Calculated properties

RPBE//rev-vdW-DF2 run on elementary step (CH3)3CNH2* → CH3C(CH2)(CH3)NH2* + H* on Ru(0001) precovered with 1.9 cyclopentadienyl groups per nm², 1.59 nm² of surface per periodic cell (remark: the clean surface's cell may differ in width) finished: energy of the transition state less that on the clean surface, both relative to the gas = 0.63 eV
RPBE//rev-vdW-DF2 run on surface reaction CH3CH(CH3)OH* → CH3C(CH3)OH* + H* on the (111) face of rhodium at an initial methylcyclopentadienyl (MeCp) coverage of 1.9 nm⁻², 1.57 nm² of surface per periodic cell (remark: it binds differently on the clean surface; the clean surface's cell may differ in width) finished: energy of the transition state less that on the clean surface, both relative to the gas = 0.26 eV
optB88-vdW//rev-vdW-DF2 run on CH3OH(ad) → CH2OH(ad) + H(ad) on EtCp/Ir(111) (EtCp precoverage 1.9 × 10¹⁴ cm⁻²), 1.61 nm² of surface per periodic cell (remark: the same calculation in rev-vdW-DF2 missed its lab check on clean surfaces' barriers; it binds differently on the clean surface; the clean surface's cell may differ in width) finished: energy of the transition state less that on the clean surface, both relative to the gas = 0.07 eV
r2SCAN+rVV10//rev-vdW-DF2 run on HCHO* → HCO* + H* on ethylbenzene-precovered Mo(110) (1.7 molecules/nm²), 1.75 nm² cell, PhEt: ethylbenzene (remark: the same calculation in rev-vdW-DF2 missed its lab check on clean surfaces' barriers; the search may have missed a lower arrangement of the layer; the clean surface's cell may differ in width) finished: energy of the transition state less that on the clean surface, both relative to the gas = 0.00 eV